Computed values

According to r2SCAN, Ca2LaRhSr (space group P4/mmm) has a shear modulus of 16.3 GPa, a Young's modulus of 41.6 GPa, a Poisson ratio of 0.28, a density of 3.67 g/cm³, a hydrostatic bulk modulus of 29.8 GPa and a universal anisotropy index of 0.41.
According to r2SCAN, Y2IrCu (space group P21/m) has a mean Bader basin volume (Y) of 16.2 Å³, a mean Bader basin volume (Ir) of 31.4 Å³ and a mean Bader basin volume (Cu) of 22.0 Å³.
According to r2SCAN, NSr4Tl2 (space group I41/amd) has an absorption of a small sphere in water (400 to 700 nm) of 22 μm²/μm³ and an absorption of a small sphere in water (700 to 1350 nm) of 5.4 μm²/μm³.
According to r2SCAN, Au3Y (space group P63/mmc) has a width of hyperbolic range of 0.00 eV and a mean interband ε2 from 800 to 2500 nm of 44.
According to r2SCAN+U, FrGdO8W2 (space group C2/c) has a hole mass (at 15° from the normal to the ab plane) of 1.2 m_e, a hole mass (at 15° from a) of 3.5 m_e and a hole mass (along b) of 3.6 m_e.
According to r2SCAN+rVV10, Se5Sn (space group C2/m) has a mean Bader basin volume (Sn) of 16.6 Å³ and a mean Bader basin volume (Se) of 27.1 Å³.
At the r2SCAN level, Ba3Pd2Sn2 (space group Pbcm) shows a states at the Fermi level of 0.41 per eV per atom.
According to r2SCAN, Mg(BF4)F (space group C2/c) has a shear modulus of 24.8 GPa, a Young's modulus of 59.6 GPa, a Poisson ratio of 0.20, a density of 2.66 g/cm³, a hydrostatic bulk modulus of 24.7 GPa and a universal anisotropy index of 2.9.
According to r2SCAN+U shifted to the HSE06 gap, GeO5SrV (space group C2/c) has a computed onset above band gap of 0.31 eV, an onset of direct absorption at 10 per μm of 4.03 eV, a direct absorption at 589 nm of 0.00 per μm and an efficiency of an ideal solar cell 0.5 μm thick by direct absorption of 8.0 %.
According to r2SCAN, CuN2Ti4 (space group Cmcm) has a field gradient Vzz (Cu) of -3.62 ×10²¹ V/m², a field gradient's asymmetry (Cu) of 0.68, a quadrupole coupling size (Cu) of 19.2 MHz, a highest NQR line (Cu) of 10.3 MHz, a field gradient Vzz (N) of -0.22 ×10²¹ V/m² and a field gradient's asymmetry (N) of 0.44.
At the HSE06 level, CoN3Sr (space group C2/m) shows a computed least direct gap of 2.00 eV.
According to r2SCAN, Ba3In4 (space group Immm) has a states at the Fermi level of 0.13 per eV per atom.
At the r2SCAN level, ErCuP2 (space group Pnma) shows a permittivity at 633 nm (ε1) of 12 and a permittivity at 633 nm (ε2) of 13.
According to r2SCAN+U, CrO7P2 (space group P-1) has a volume of 12.0 Å³ per atom.
According to r2SCAN, stannite copper manganese tin sulfide has a mean Bader charge (Cu) of 0.54 e, a mean Bader charge (Mn) of 1.20 e, a mean Bader charge (Sn) of 1.52 e and a mean Bader charge (S) of -0.95 e.
At the r2SCAN+rVV10 level, GaSiTe3 (space group P-31m) shows an electron density of states mass of 0.93 m_e, an effective density of conduction states at 300 K of 2.3e+19 per cm³, a distance to the next conduction band of 0.00 eV, a hole mass of 0.47 m_e, a hole density of states mass of 0.92 m_e and an effective density of valence states at 300 K of 2.2e+19 per cm³.
According to r2SCAN, MgPdPt3 (space group P21/m) has a quadrupole coupling size (Pd) of 47.7 MHz and a highest NQR line (Pd) of 13.9 MHz.
According to r2SCAN+rVV10, ErIS (space group Pmmn) has a mean Bader basin volume (Er) of 15.2 Å³, a mean Bader basin volume (S) of 31.5 Å³ and a mean Bader basin volume (I) of 52.1 Å³.
According to r2SCAN+U, CoO8P2W (space group P21/m) has an elastic constant (C46) of 8.4 GPa.
According to r2SCAN, Au3CoSc4 (space group P4/mmm) has a width of hyperbolic range of 0.00 eV and a mean interband ε2 from 800 to 2500 nm of 19.
At the r2SCAN level, Al2Au8Si (space group Immm) shows a field gradient Vzz (Al) of -1.88 ×10²¹ V/m², a field gradient's asymmetry (Al) of 0.06, a quadrupole coupling size (Al) of 6.68 MHz, a highest NQR line (Al) of 2.00 MHz, a field gradient Vzz (Si) of 2.74 ×10²¹ V/m² and a field gradient's asymmetry (Si) of 0.54.
According to r2SCAN+rVV10, Ag2AlSe4Sr (space group I222) has a bulk modulus of 52 GPa.
According to r2SCAN, As3Pd4Sr2Zn (space group P-4m2) has a volume of 19.7 Å³ per atom.
At the r2SCAN level, Y2MgGa2 (space group P4/mbm) shows an interband ε2 (3 eV) of 9.8 and an interband ε2 (5 eV) of 7.0.